Calculated properties

At the DFT (PBEsol) level, the Ga₃Zr(100) surface (space group I4/mmm, #139) (3.9 Å slab) shows a N(E) within ~0.2 eV of E_F of 0.722 states/eV per atom.